| formula | space group | method | electronic DOS at the Fermi energy [per eV per atom] |
|---|---|---|---|
| monoclinic Sr₄PdAg intermetallic | C2/c, No. 15 | r2SCAN meta-GGA | 0.58 |
| orthorhombic cesium lutetium silver telluride (CsLuAgTe₃) | Cmcm, No. 63 | r2SCAN+rVV10 | 0.38 |
| tetragonal Ca₄AuIn₃ intermetallic | P4/mmm, No. 123 | r2SCAN meta-GGA | 0.49 |
| orthorhombic rubidium indium telluride (RbInTe) | Cmcm, No. 63 | r2SCAN+rVV10 | 0.025 |
| tetragonal V₄Ga₃ intermetallic | I4/mmm, No. 139 | r2SCAN meta-GGA | 0.76 |
| monoclinic CuAl intermetallic | Cm, No. 8 | r2SCAN meta-GGA | 0.19 |
| trigonal yttrium platinum gallium boride (Y₃Pt₉GaB₂) | P3̄m1, No. 164 | r2SCAN meta-GGA | 0.14 |
| tetragonal HfMoCu intermetallic | P4/nmm, No. 129 | r2SCAN meta-GGA | 0.42 |
| Ca2Ni3ZnP4 | P-4m2 | r2SCAN meta-GGA | 0.31 |
| monoclinic lanthanum gallium germanide (La₅Ga₂Ge₅) | C2/m, No. 12 | r2SCAN meta-GGA | 0.46 |
| rhombohedral Ag₃ScSb₃Se₈ | R3̄m, No. 166 | r2SCAN meta-GGA | 0.25 |
| monoclinic Ba₂ZnSn₂ intermetallic | C2/m, No. 12 | r2SCAN meta-GGA | 0.49 |
| tetragonal ScMn₂Sn₂ intermetallic | I4/mmm, No. 139 | r2SCAN meta-GGA | 0.48 |
| Sr2EuTl3 | P4/mmm | r2SCAN meta-GGA | 0.58 |
| tetragonal Hf₂ZrGa₂ intermetallic | P4/mbm, No. 127 | r2SCAN meta-GGA | 0.69 |
| BaAu3Al2 | Cmcm | r2SCAN meta-GGA | 0.46 |